Simulation summary

| formula | space group | case | experiment | method | result |
|---|---|---|---|---|---|
| MnCl2 | C2/m | - | - | PBE+D2 | largest spin moment on one atom 4.336 μB |
| MnZnAl4Te8 | C2 | - | - | PW91 | largest spin moment on one atom 4.529 μB |
| MnS | R-3m | - | MnS (α, Fm-3m): ordered moment = 5 μB (for Mn, 4.2 K) | r2SCAN+rVV10 | largest spin moment on one atom 4.265 μB |
| KZnVF6 | Imma | - | - | DFT-r2SCAN | largest spin moment on one atom 1.860 μB |
| CoCl2 | - | 2D form, uniaxial strain of +0.5% in the sheet plane, transverse to the shortest primitive vector | - | PBE+U | largest spin moment on one atom 2.680 μB; energy relative to the unstrained cell 0.036 meV/atom; uniaxial stress, positive in tension 0.178 N/m |
| MnZnS2 | Cm | biaxial ε_∥ = +2%, (010) plane | - | DFT-r2SCAN | largest spin moment on one atom 4.150 μB |
| LaMn6Ge4P2 | Cmcm | - | - | DFT-PBE | largest spin moment on one atom 2.160 μB |
| CrMn2AsO7 | Cm | - | - | PBE+U | largest spin moment on one atom 4.390 μB |